According to hybrid DFT (HSE06), a C₃≡Si• centre near the nitrided SiO2/4H-SiC interfaces on the polar faces (0.7 Å into the 4H-SiC from interface 1, the Si face, (0001), of 4H-SiC against nitrided SiO2, total charge 0, reaction: Si-H + H′2 → Si-H′ + HH′) (remark: one path at one site in one model; this method missed its lab check) has a forward barrier of 2.42 eV, a reverse barrier of 2.42 eV and a reaction energy (final less initial state) of 0.00 eV.
According to hybrid DFT (HSE06), ordinary oxygen site in the vicinity of the interface of amorphous Al2O3 on amorphous InGaZnO4 (6.6 Å into the amorphous InGaZnO4 from interface 2, total charge +1, reaction: O-H → H on another O, sought towards the channel's middle) (remark: one path at one site in one model; may include a change elsewhere in the stack; not checked against measurements) has a forward barrier of 1.37 eV.
At the r2SCAN+rVV10 level, a Si dangling bond (backed by one Ge, one O and one Si) near the interface of HfO2/SiO2 on Si0.75Ge0.25(001) strained to Si (0.6 Å into the Si0.75Ge0.25 from interface 1, the upper (001) face of Si0.75Ge0.25 against SiO2, total charge 0, reaction: Si-F + H2O → Si-OH + HF) (remark: one path at one site in one model; more than one step, with one saddle converged; not checked against measurements) shows a forward barrier of 3.17 eV and a reverse barrier of 1.31 eV.
According to r2SCAN+rVV10, regular zinc-oxygen bond near the interface of amorphous SiO2 on amorphous InGaZnO4 (0.6 Å into the amorphous SiO2 from interface 1, total charge 0, reaction: among the atoms of Zn-O + NH3, a step that breaks In-O, In-O, Zn-O, Zn-O, Zn-O, Si-N and N-H and forms In-O, Zn-N, Zn-O, Zn-N and O-H) (remark: one path at one site in one model; a more direct path may be much lower; may include a change elsewhere in the stack; not checked against measurements) has a forward barrier of 4.04 eV and a reverse barrier of 1.74 eV.
At the DFT (r2SCAN) level, a Si dangling bond (backed by three Si, a centre of the Pb family) near the interface of Si(001)/Si2N2O system (0.8 Å into the Si from interface 1, total charge 0, reaction: Si-H + H2O → Si-OH + H2) (remark: one path at one site in one model; the bonds that change differ from those named; not checked against measurements) shows a forward barrier of 2.06 eV, a reverse barrier of 2.29 eV and a reaction energy (final less initial state) of -0.23 eV.
According to r2SCAN+rVV10, a Si dangling bond (backed by three Si, a centre of the Pb family) near the interface of Si(110)/SiO2 system (0.9 Å into the Si from interface 1, total charge 0, reaction: Si• + H2 → Si-H + H) (remark: one path at one site in one model; the released atom ends up bonded, not free; the same calculation in HSE06 missed its lab check) has a forward barrier of 0.97 eV, a reverse barrier of 0.86 eV and a reaction energy (final less initial state) of 0.10 eV.
At the hybrid DFT (HSE06) level, a near-interface As dangling bond backed by Al, Ga and In (one each) in an Al2O3 on As-terminated In0.5Ga0.5As(001) stack (1.1 Å into the In0.5Ga0.5As from interface 1, the upper As-terminated (001) face of In0.5Ga0.5As against Al2O3, total charge +1, reaction: As-H + H on an anion → bare As + H2) (remark: one path at one site in one model; the bonds that change differ from those named; not checked against measurements) shows a forward barrier of 1.04 eV, a reverse barrier of 0.78 eV and a reaction energy (final less initial state) of 0.25 eV.
According to DFT (r2SCAN), an O vacancy near the amorphous SiO2/β-Ga2O3(-201) interface (1.0 Å into the β-Ga2O3 from interface 1, total charge +1, reaction: H in the O vacancy → the vacancy + H on a nearby anion) (remark: one path at one site in one model; not checked against measurements) has a forward barrier of 1.97 eV, a reverse barrier of 0.37 eV and a reaction energy (final less initial state) of 1.61 eV.
At the DFT (r2SCAN) level, Si DB with Si_2O backbonding near the Al2O3/Si(001) interface (0.6 Å into the Si from interface 2, the lower (001) face of Si against Al2O3, total charge +1, reaction: Si-H + H on an anion → bare Si + H2) (remark: one path at one site in one model; the reactants have a lower arrangement; the same calculation in HSE06 missed its lab check) shows a forward barrier of 0.33 eV and a reaction energy (final less initial state) of -0.04 eV.
According to HISS, an N DB with two Si back bonds near the Si3N4/GaN interfaces on the polar faces (2.4 Å into the amorphous Si3N4 from interface 2, the N face, (000-1), of GaN against Si3N4, total charge 0, reaction: N• + H2 → N-H + H) (remark: one path at one site in one model; the released atom ends up bonded, not free; not checked against measurements) has a forward barrier of 1.04 eV.
According to HISS, a-Al2O3/a-InGaZn4O7 interface with a nearby oxygen vacancy (2.6 Å into the amorphous InGaZn4O7 from interface 2, total charge +2, reaction: H in the O vacancy + H on a nearby anion → the vacancy + H2) (remark: one path at one site in one model; the reactants have a lower arrangement; not checked against measurements) has a forward barrier of 0.47 eV and a reaction energy (final less initial state) of -0.01 eV.
At the DFT (r2SCAN) level, a-HfO2/a-InGaZnO4 interface with a nearby oxygen vacancy (2.0 Å into the amorphous InGaZnO4 from interface 2, total charge 0, reaction: the O vacancy + H2 → 2 H on its cations) (remark: one path at one site in one model; not checked against measurements) shows a forward barrier of 0.78 eV, a reverse barrier of 1.09 eV and a reaction energy (final less initial state) of -0.31 eV.
According to HISS, an O vacancy near the interface of Hf0.5Zr0.5O2/SiO2 on Si(001) (0.1 Å into the amorphous SiO2 from interface 2, the first interface of SiO2 with Hf0.5Zr0.5O2, total charge +1, reaction: H in the O vacancy → the vacancy + H on a nearby anion) (remark: one path at one site in one model; not checked against measurements) has a forward barrier of 2.36 eV.
At the LC-ωPBE level, an O3≡Si• dangling bond near the SiO2/Si0.75Ge0.25(110) interface, with the Si0.75Ge0.25 pseudomorphically strained to Si (4.3 Å into the amorphous SiO2 from interface 2, total charge 0, reaction: Si• + H2O → Si-OH + H) (remark: one path at one site in one model; an end point may not be fully relaxed; not checked against measurements) shows a forward barrier of 0.42 eV, a reverse barrier of 1.11 eV and a reaction energy (final less initial state) of -0.69 eV.
At the hybrid DFT (HSE06) level, an N dangling bond (backed by three Ga) near the interface of Al2O3 on GaN(0001) (1.1 Å into the GaN from interface 2, the N face, (000-1), of GaN against Al2O3, total charge 0, reaction: N-H + H′2 → N-H′ + HH′) (remark: one path at one site in one model; not checked against measurements) shows a forward barrier of 1.89 eV, a reverse barrier of 1.89 eV and a reaction energy (final less initial state) of 0.00 eV.
At the DFT (r2SCAN) level, a regular O atom near the interface of HfO2/SiO2 on Si(001) (1.0 Å into the amorphous SiO2 from interface 1, the upper (001) face of Si against SiO2, total charge +1, reaction: H in a bond of the channel → H on the interface's O) (remark: one path at one site in one model; the reactants have a lower arrangement; not checked against measurements) shows a forward barrier of 1.26 eV and a reaction energy (final less initial state) of 0.14 eV.
According to DFT (r2SCAN), a-HfO2/a-SiO2 interface with a nearby oxygen vacancy (1.5 Å into the amorphous SiO2 from interface 1, total charge +1, reaction: H in the O vacancy → the vacancy + H on a nearby anion) (remark: one path at one site in one model; more than one step, with one saddle converged; not checked against measurements) has a forward barrier of 2.55 eV and a reverse barrier of 0.45 eV.
At the HISS level, an O vacancy near the interface of amorphous Al2O3 on amorphous In3GaZn2O8 (2.1 Å into the amorphous Al2O3 from interface 2, total charge +2, reaction: H in the O vacancy + H on a nearby anion → the vacancy + H2) (remark: one path at one site in one model; the reactants have a lower arrangement; not checked against measurements) shows a forward barrier of 0.88 eV and a reaction energy (final less initial state) of -0.04 eV.
At the hybrid DFT (HSE06) level, a-HfO2/a-InGaZn4O7 interface with a nearby oxygen vacancy (6.6 Å into the amorphous InGaZn4O7 from interface 2, total charge +1, reaction: H in the O vacancy → the vacancy + H on a nearby anion) (remark: one path at one site in one model; an end point may not be fully relaxed; the path dips below its start; not checked against measurements) shows a forward barrier of 1.25 eV.
At the hybrid DFT (HSE06) level, a Si dangling bond (backed by two Si and one O) near the interface of HfO2 on Si(001) (0.6 Å into the Si from interface 2, the lower (001) face of Si against HfO2, total charge +1, reaction: Si-H + H in a bond of the channel → bare Si + H2) (remark: one path at one site in one model; this method missed its lab check) shows a forward barrier of 1.08 eV, a reverse barrier of 0.74 eV and a reaction energy (final less initial state) of 0.34 eV.
According to DFT (r2SCAN), a Ge dangling bond (backed by two Ge and one O) near the interface of GeO2 on Ge(001) (0.9 Å into the Ge from interface 1, total charge 0, reaction: Ge-H + H′2 → Ge-H′ + HH′) (remark: one path at one site in one model; an end point may not be fully relaxed; more than one step, with one saddle converged; not checked against measurements) has a forward barrier of 2.48 eV.
According to DFT (r2SCAN), a-Al2O3/a-InGa3Zn2O8 interface with a nearby oxygen vacancy (2.3 Å into the amorphous InGa3Zn2O8 from interface 2, total charge +2, reaction: H in the O vacancy + H on a nearby anion → the vacancy + H2) (remark: one path at one site in one model; the H2 is bound to the site; more than one step, with one saddle converged; the reactants have a lower arrangement; not checked against measurements) has a forward barrier of 1.47 eV.
At the DFT (r2SCAN) level, Ge DB with Ge_2O backbonding near the SiO2/Ge(001) interface (0.6 Å into the Ge from interface 1, total charge 0, reaction: Ge• + H2 → Ge-H + H) (remark: one path at one site in one model; the released atom ends up bonded, not free; not checked against measurements) shows a forward barrier of 0.82 eV.
At the HISS level, a 2Ga+1Al-backed N dangling-bond trap near Si3N4 on polar-face Al0.25Ga0.75N (0.9 Å into the Al0.25Ga0.75N from interface 2, the N face, (000-1), of Al0.25Ga0.75N against Si3N4, total charge 0, reaction: N• + H2 → N-H + H) (remark: one path at one site in one model; the released atom ends up bonded, not free; an end point may not be fully relaxed; more than one step, with one saddle converged; not checked against measurements) shows a forward barrier of 0.35 eV.
According to HISS, a Ga dangling bond (backed by three N) near the interface of SiO2 on the polar faces of GaN (0.7 Å into the GaN from interface 1, the Ga face, (0001), of GaN against SiO2, total charge 0, reaction: Ga-H → bare Ga + H on a nearby anion) (remark: one path at one site in one model; not checked against measurements) has a forward barrier of 1.90 eV, a reverse barrier of 0.08 eV and a reaction energy (final less initial state) of 1.82 eV.
At the hybrid DFT (HSE06) level, an As DB (backed by 2 Ga) near the Al2O3/GaAs(001) interface (As-terminated GaAs) (0.7 Å into the GaAs from interface 1, the upper As-terminated (001) face of GaAs against Al2O3, total charge 0, reaction: As-H → bare As + H in a nearby bond) (remark: one path at one site in one model; the bonds that change differ from those named; not checked against measurements) shows a forward barrier of 1.66 eV, a reverse barrier of 0.60 eV and a reaction energy (final less initial state) of 1.06 eV.
According to DFT (r2SCAN), regular silicon-oxygen bond near the interface of amorphous La2O3 on amorphous SiO2 (2.7 Å into the amorphous SiO2 from interface 1, total charge 0, reaction: Si-O + a free H atom → Si• + H-O) (remark: one path at one site in one model; an end point may not be fully relaxed; may include a change elsewhere in the stack; more than one step, with one saddle converged; the path dips below its start; not checked against measurements) has a forward barrier of 0.12 eV.
At the DFT (r2SCAN) level, a regular Al-O bond near the interface of Al2O3 on Ge(001) (0.9 Å into the amorphous Al2O3 from interface 1, the upper (001) face of Ge against Al2O3, total charge 0, reaction: Al-O + H2 → Al-H + H-O) (remark: one path at one site in one model; not checked against measurements) shows a forward barrier of 2.28 eV.
According to DFT (r2SCAN), a Si dangling bond (backed by three Si, a centre of the Pb family) near the interface of Si(001)/Si4O5N2 system (0.9 Å into the Si from interface 1, total charge +1, reaction: among the atoms of Si-H + H in a bond of the channel, a step that breaks Si-H and Si-H and forms Si-Si and H-H) (remark: one path at one site in one model; a more direct path may be much lower; a lower spin state wasn't relaxed; the same calculation in HSE06 missed its lab check) has a forward barrier of 1.21 eV.
At the HISS level, a-HfO2/a-In2O3 interface with a nearby oxygen vacancy (1.0 Å into the amorphous HfO2 from interface 1, total charge +2, reaction: among the atoms of H in the O vacancy + H on a nearby anion, a step that breaks In-H, Hf-H and O-H and forms In-H, Hf-H and O-H) (remark: one path at one site in one model; a more direct path may be much lower; not checked against measurements) shows a forward barrier of 1.82 eV and a reverse barrier of 1.82 eV.
At the DFT (r2SCAN) level, a regular Ga-O bond near the interface of amorphous HfO2 on amorphous InGa3Zn2O8 (2.2 Å into the amorphous InGa3Zn2O8 from interface 1, total charge 0, reaction: Ga-O + H2O → Ga-OH + H-O) (remark: one path at one site in one model; may include a change elsewhere in the stack; not checked against measurements) shows a forward barrier of 0.55 eV, a reverse barrier of 0.54 eV and a reaction energy (final less initial state) of 0.01 eV.
According to DFT (r2SCAN), an N dangling bond (backed by two Si) near the interface of Si3N4 on Si(001) (0.1 Å into the amorphous Si3N4 from interface 1, total charge 0, reaction: N-H → bare N + H in a nearby bond) (remark: one path at one site in one model; not checked against measurements) has a forward barrier of 2.32 eV, a reverse barrier of 0.74 eV and a reaction energy (final less initial state) of 1.58 eV.